Simulation summary

Formula; Case; Functional; Remark; ΔE_ads relative to the clean surface (positive = weaker adsorption) [eV]
atomic O on O-precovered Ru(0001) (10.1 O/nm²); slab area 1.59 × 10⁻¹⁴ cm² per cell; RPBE//rev-vdW-DF2; "the same calculation in rev-vdW-DF2 missed its lab check on clean surfaces; the clean surface's cell may differ in width"; 0.78
MoO2Br2 on NH/Mo(110) at a precoverage of 7.1 NH/nm²; slab area 1.12 × 10⁻¹⁴ cm² per cell; optB88-vdW//rev-vdW-DF2; "the same calculation in rev-vdW-DF2 missed its lab check on clean surfaces; the layer rearranges into a higher form than its reference, and a lower one may exist; it may split as it lands; the layer has a lower arrangement that the search missed; the search may have missed a lower arrangement of the layer"; 0.61